r2SCAN meta-GGA predicts that AsLi2Na (space group R3m, rhombohedral) has an electron effective mass of 0.18 electron masses.
LAK predicts that Cl4Li2Pb (space group C2/m, monoclinic) has an electron effective mass of 0.61 electron masses.
DFT (PBEsol) predicts that CsBaSb (space group P4/nmm) has an electron effective mass of 0.26 electron masses.
vdW-DF-cx gives hexagonal Li3P an electron effective mass of 0.30 electron masses.
mBJ gives InN2Sc (space group Pmmn, orthorhombic) (remark: doubtful) an electron effective mass of 1.17 electron masses.
DFT-LDA predicts that Mg3Zn3SSe2Te3 (space group Pm) has an electron effective mass of 0.14 electron masses.
r2SCAN meta-GGA predicts that Al2Cu2SeTe3 (space group C2, monoclinic) has an electron effective mass of 0.17 electron masses.
mTASK gives AgI5Na4 (space group Immm, orthorhombic) an electron effective mass of 0.94 electron masses.
r2SCAN meta-GGA predicts that Cl4MgNaRb (space group I4mm, tetragonal) has an electron effective mass of 0.43 electron masses.
r2SCAN+D3(BJ)-ATM predicts that Br3Ca3P (space group Pm-3m, cubic) has an electron effective mass of 0.42 electron masses.
HSEsol+SOC gives BaLa2SnO6 (space group R3) an electron effective mass of 0.47 electron masses.
r2SCAN meta-GGA gives Hg2PbSSeTe (space group P21, monoclinic) an electron effective mass of 0.34 electron masses.
DFT (PBEsol) gives As2BaSrZn (space group Cmc21, orthorhombic) an electron effective mass of 0.12 electron masses.
HISS gives Mg3S2Te4Zn3 (space group P3m1, trigonal) an electron effective mass of 0.26 electron masses.
DFT (PBEsol) gives Cu3NaS4Ti (space group P-43m, cubic) an electron effective mass of 1.57 electron masses.
r2SCAN+D3(BJ)-ATM gives ClHNa2O (space group P21/m, monoclinic) an electron effective mass of 0.44 electron masses.
r2SCAN meta-GGA predicts that C3InNSi3 (space group Pm, monoclinic) has an electron effective mass of 0.43 electron masses.
LDA+U gives Li3PSe4 (space group I-42m, tetragonal) an electron effective mass of 0.95 electron masses.
r2SCAN meta-GGA gives Ca3PIBr2 (space group P4/mmm) an electron effective mass of 0.38 electron masses.
SCAN gives AuCs2F (space group R-3m, rhombohedral) an electron effective mass of 0.45 electron masses.
DFT (PBEsol) gives FrBa2F5 (space group I4/mmm) an electron effective mass of 0.44 electron masses.
rSCAN gives B3N2P (space group I-4m2, tetragonal) an electron effective mass of 0.44 electron masses.
HSE06 hybrid DFT predicts that In3LaSc2Te6 (space group Cm, monoclinic) (remark: doubtful) has an electron effective mass of 0.43 electron masses.
r2SCAN meta-GGA gives Cs2HgS2 (space group I4/mmm, tetragonal) an electron effective mass of 0.52 electron masses.
DFT (PBEsol) gives Lu2SSe3Tl2 (space group P3m1, trigonal) an electron effective mass of 0.33 electron masses.
OFR2 gives ZrGe2O6 (space group Cm) (remark: doubtful) an electron effective mass of 0.85 electron masses.
mTASK predicts that Cd2SnTe6Zn3 (space group P3m1, trigonal) has an electron effective mass of 0.90 electron masses.
r2SCAN meta-GGA gives AgInS4Zn2 (space group I-42m, tetragonal) an electron effective mass of 0.17 electron masses.
DFT (PBEsol) predicts that IMg2P (space group R3m, rhombohedral) has an electron effective mass of 0.38 electron masses.
DFT (PBEsol) predicts that GeO4Ti (space group I-4m2, tetragonal) (biaxially strained by +2.4% in the (001) plane, cell otherwise fixed) (remark: doubtful) has an electron effective mass of 1.08 electron masses.
DFT (PBEsol) gives Br2HgI2Ti2 (space group C2/m, monoclinic) (remark: doubtful: the gap is so narrow that the bands may be inverted) an electron effective mass of 0.99 electron masses.
DFT-LDA gives BiCa4IS2 (space group I4/mmm, tetragonal) an electron effective mass of 0.24 electron masses.